Task: estimate the DD-PBE0 on HSE06 geometries result for the complex formed by Ga-site Mn and Ga-site In (Mn_{Ga}–In_{Ga}) in Ga1 N1 (charge +1, spin 3/2, about C1 symmetry, nucleus: Ga with 4 N at 1.93 to 1.99 Å, 3.21 Å from the atom with the most spin) (remark: the isotropic part lacks core polarization).
Answer: isotropic hyperfine parameter a(⁶⁹Ga) 24.2 MHz and ⁶⁹Ga anisotropic hyperfine parameter b (A∥ = a + 2b) 2.09 MHz

Q: What does PBEsol on HSE06 geometries give for Na on Ga's site in zinc-blende GaAs (F-43m) (charge -1, spin 1/2, about C3v symmetry, nucleus: Ga with 4 As at 2.41 to 2.47 Å, 6.71 Å from the atom with the most spin, mean of 3 alike) (remark: the isotropic part lacks core polarization)?
A: The isotropic hyperfine parameter a(⁶⁹Ga) is 1.50 MHz and the ⁶⁹Ga anisotropic hyperfine parameter b (A∥ = a + 2b) is 1.90 MHz.

Task: estimate the r2SCAN on HSE06 geometries result for the complex formed by Ga-site Zr and Ga-site Zn (Zr_{Ga}–Zn_{Ga}) in β-Ga2O3 (charge +1, spin 1/2, on the Ga site with 4 O at a mean 1.84 Å and the Ga site with 6 O at a mean 2.00 Å, about C1 symmetry, nucleus: Ga with 4 O at 1.81 to 1.90 Å, 1.9 Å from the atom with the most spin) (remark: the isotropic part lacks core polarization; in a test radical the isotropic part was over 25% off the all-electron value).
Answer: isotropic hyperfine parameter a(⁶⁹Ga) -62.1 MHz and ⁶⁹Ga anisotropic hyperfine parameter b (A∥ = a + 2b) -1.13 MHz